According to PBEsol, a Zn cluster with 6 atoms on θ-TaN(0001), the next N sites being fully occupied by NH (lowest heaped or upright form) (remark: an idealized termination) has a d_min(Zn-Zn) in the cluster of 2.36 angstrom, a shortest bond length to surface N of 2.01 angstrom, a sum of the Bader charges of the cluster atoms of 1.06 e, a Hirshfeld-partitioned net spin moment on the supported cluster of 0.0 μ_B and an E_adh, frozen free-cluster reference (positive = bound) of 2.46 eV. At the PBEsol level, a 5-atom Zn cluster on bare β-Mo2N(001) (lowest flat-lying form) shows a d_min(Zn-Zn) in the cluster of 2.89 angstrom, a shortest bond length to surface N of 2.09 angstrom, a sum of the Bader charges of the cluster atoms of -0.34 e, a Hirshfeld-partitioned net spin moment on the supported cluster of 0.0 μ_B and an E_adh, frozen free-cluster reference (positive = bound) of 8.62 eV. According to r2SCAN+rVV10, a 3-atom Zn cluster on bare NiAl(110) (lowest heaped or upright form) has a d_min(Zn-Zn) in the cluster of 2.44 angstrom, a shortest bond length to surface Ni of 2.40 angstrom, a sum of the Bader charges of the cluster atoms of 0.10 e, a Hirshfeld-partitioned net spin moment on the supported cluster of 0.0 μ_B and an E_adh, frozen free-cluster reference (positive = bound) of 4.31 eV. At the r2SCAN+rVV10 level, a 3-atom Zn cluster on monolayer 1T-PtSe2 (lowest heaped or upright form) shows a d_min(Zn-Zn) in the cluster of 2.46 angstrom, a shortest bond length to surface Se of 2.60 angstrom, a sum of the Bader charges of the cluster atoms of 0.87 e, a Hirshfeld-partitioned net spin moment on the supported cluster of 0.0 μ_B and an E_adh, frozen free-cluster reference (positive = bound) of 1.65 eV. At the r2SCAN+rVV10 level, Zn5/4H-SiC(0001):H (one H on each top-layer Si) (lowest flat-lying form) shows a d_min(Zn-Zn) in the cluster of 2.63 angstrom, a shortest bond length to surface H of 2.69 angstrom, a sum of the Bader charges of the cluster atoms of 0.11 e, a Hirshfeld-partitioned net spin moment on the supported cluster of 0.0 μ_B and an E_adh, frozen free-cluster reference (positive = bound) of 0.84 eV. At the r2SCAN+rVV10 level, zinc cluster containing 6 atoms, supported on molybdenum(110) (lowest heaped or upright form) shows a d_min(Zn-Zn) in the cluster of 2.46 angstrom, a shortest bond length to surface Mo of 2.56 angstrom, a sum of the Bader charges of the cluster atoms of -0.60 e, a Hirshfeld-partitioned net spin moment on the supported cluster of 0.0 μ_B and an E_adh, frozen free-cluster reference (positive = bound) of 10.18 eV.